Simulation summary

Compound, Space group, Case, Method, Remark, Result
orthorhombic As7B7GeSi, Pmm2, (010) face, r²SCAN, may be polar, surface energy 1.41 J/m2
W2SiS6, Aem2, -, optB86b-vdW, -, calculated direct band gap 1.88 eV
CsNiO2, C2/m, temperature: 300, "Boltzmann equation in PET-OMat, on a structure that the potential relaxed and DFT didn't", -, "relative weight of the Wigner coherence term in κ_lat at 300 K (BTE with an ML interatomic potential) 7.45 %; four-phonon scattering rate normalized to the total rate for heat-carrying phonons at 300 K (BTE with MLP force constants) 16.3 %; Λ_50 at 300 K (phonon BTE, MLIP) 6.0 nm; κ_ph(300 K) along a from Boltzmann transport with a machine-learned force field 0.78 W m-1 K-1; b-axis lattice thermal conductivity at 300 K (machine-learned interatomic potential, phonon BTE) 0.61 W m-1 K-1; c-axis phonon thermal conductivity κ_ph at T = 300 K (Boltzmann transport equation, MLFF) 7.05 W m-1 K-1"
hexagonal niobium vanadium silicide (Nb2V3Si), P63/mmc, -, r²SCAN, -, volumetric mass density 6.93 g/cm3; E_coh 5.59 eV/atom; DOS(E_F) 0.82 per eV per atom
monoclinic nickel hafnium sulfide (NiHf2S4), C2/m, -, "Boltzmann transport with scattering in proportion to the density of states (r2SCAN's bands fitted to HSE06's, with spin-orbit coupling)", -, "undoped Seebeck coefficient at 300 K (scattering rate proportional to the DOS) 2 μV K⁻¹; n-type Seebeck coefficient S (n = 10²⁰ cm⁻³, T = 300 K, scattering rate ∝ DOS) -11 μV K⁻¹; p-type Seebeck coefficient S (10²⁰ cm⁻³, 300 K, DOS-proportional scattering) 11 μV K⁻¹"
Sr4Ni3H12, Im-3m, -, r²SCAN, -, "principal plasma energy ratio ħω_p,mid/ħω_p,max 0.91; fraction of incident solar radiation absorbed by a flat surface 49 %; light transmittance τ_v of a layer of thickness 200 nm under daylight illumination 20 %; localized surface plasmon resonance quality factor −ε_1/ε_2 at 555 nm 0.00; reflectance at 555 nm 6 %"
LiNiH3, Pm-3m, spin-orbit: if heavy, isotropic Eliashberg theory in r2SCAN, -, T_c from the isotropic Eliashberg equations using r2SCAN with any SOC correction applied 0.0 K
tetragonal indium thorium oxide (In2ThO4), P4/mmm, -, r²SCAN, -, bulk modulus K 125 GPa
monoclinic CrO8RbTiV2, Cm, -, r2SCAN+U, -, bulk modulus K 154 GPa
hexagonal lithium germanide (Li3Ge), P63/mcm, -, r²SCAN, -, 532 nm reflectivity contrast between light polarizations 30 points
monoclinic Cu2GeHgS3Te, Cm, -, r²SCAN, -, calculated band-gap energy 0.20 eV
trigonal gadolinium yttrium copper oxide (GdYCu2O4), P-3m1, -, r²SCAN, -, largest atom-resolved magnetic moment 6.85 μ_B; saturation magnetisation μ_0M_s 0.00 T; min(E_non-FM) − E_FM -5 meV per magnetic atom